Calculated properties

[r2SCAN+rVV10] Ba2MnGaSe5 in Cmc21: Ba 5p PDOS per atom integrated over occupied states = 6.0, mean energy of the filled barium 5p states measured from the Fermi level = -12.65 eV, Mn 3d PDOS per atom integrated over occupied states = 5.3, mean energy of the filled manganese 3d states measured from the Fermi level = -3.35 eV, Ga 4s PDOS per atom integrated over occupied states = 1.0, mean energy of the filled gallium 4s states measured from the Fermi level = -7.55 eV